{"compound": "Ti2PdSi2", "space_group": "C2/m", "system": "As_{Si} defect (next to 3 Pd, 1 Si and 5 Ti), 1 of 12 replaced", "method": "r2SCAN", "density of electronic states g(E) within roughly 0.4 eV on either side of the Fermi level [states/eV per atom]": 0.575}
{"compound": "Cu2SiSeTe2", "space_group": "Cmc21", "method": "r2SCAN", "volume [Å³/atom]": 24.2}
{"compound": "YbCuSb", "space_group": "P63/mmc", "system": "neutral Yb vacancy, 24-atom cell", "method": "HSE06", "remark": "doubtful", "density of electronic states g(E) within roughly 0.4 eV on either side of the Fermi level [states/eV per atom]": 0.456}
{"compound": "Y4Rh3Bi8", "space_group": "P-4m2", "system": "Rh_{Bi} (q = 0) defect (site 3 of 4), vs. pure elements, 30 atoms/cell", "method": "HSE06", "remark": "doubtful: it includes the strain energy of another functional's geometry", "formation energy E_f [eV]": 2.29}
{"compound": "galena (PbS)", "space_group": "Fm-3m", "system": "Au substituting for Pb, 1 in 16", "method": "LDA", "remark": "doubtful: it includes the strain energy of another functional's geometry", "substitution energy E_sub [eV]": 1.79}
{"compound": "MnMo5Ru2C4N4", "space_group": "P-3m1", "system": "far pair", "method": "PET-OMat-S (machine-learned potential)", "remark": "doubtful: the cells may differ in a second way, such as a distortion that only some of them made, so their differences needn't come from the stated change", "pair interaction energy E_int (negative values indicate attraction) [eV]": 0.277}
{"compound": "Lu2Cu2In", "space_group": "P4/mbm", "system": "(101) surface, 9.8 Å film", "method": "PBEsol", "remark": "doubtful", "density of electronic states g(E) within roughly 0.2 eV on either side of the Fermi level [states/eV per atom]": 0.692}
{"compound": "Au2CuIn2Sn", "space_group": "P-4m2", "system": "Pt_{Cu} defect, 1 of 4 replaced", "method": "r2SCAN+SOC", "remark": "doubtful: it includes the strain energy of another functional's geometry", "substitution energy E_sub [eV]": -0.24}
{"compound": "(001)-oriented CsBeF3 surface", "space_group": "P212121", "system": "19.4 Å thick layer", "method": "PBEsol", "avg. NN distance r_NN [Å]": 1.817, "height difference between the highest and lowest nuclei in the film [Å]": 16.91, "minimum atomic pair distance r_min [Å]": 1.510}
{"compound": "(100)-oriented Ca2MoO5 surface", "space_group": "C2", "system": "4.3 Å thick layer", "method": "HSE06", "CBM depth below vacuum [eV]": 1.83}
{"compound": "Cu2AgInTiSe4", "space_group": "P-42m", "method": "r2SCAN", "effective mass of electrons [m0]": 0.79}
{"compound": "MgAu2Al", "space_group": "I4/mmm", "method": "PBEsol", "remark": "doubtful: it relaxed to a cell whose proportions differ from the given one's by over 8%", "volume [Å³/atom]": 16.6}
{"compound": "Zr3Ti2Al3", "space_group": "C2", "method": "EAM (force field)", "bulk elastic modulus [GPa]": 86}
{"compound": "(010)-oriented Sc2NiAs surface", "space_group": "Amm2", "system": "3.7 Å thick layer", "method": "r2SCAN", "avg. NN distance r_NN [Å]": 2.477, "height difference between the highest and lowest nuclei in the film [Å]": 1.921, "minimum atomic pair distance r_min [Å]": 2.438}
{"compound": "Pd5Ni7", "system": "slab model of the (100) surface, approximately 12 Å in thickness, {10-12}-oriented with respect to the parent hexagonal axes", "method": "PBEsol", "unit cell dimension a [Å]": 2.627, "unit cell dimension b [Å]": 9.620, "avg. NN distance r_NN [Å]": 2.492, "thickness d from the bottommost to the topmost atom [Å]": 10.36}
{"compound": "VCu5Al2", "space_group": "Pmmm", "system": "Cu_{V} (q = 0) defect, supercell of 32 atoms", "method": "PBEsol", "remark": "doubtful", "total magnetization of the cell [μB]": 1.633}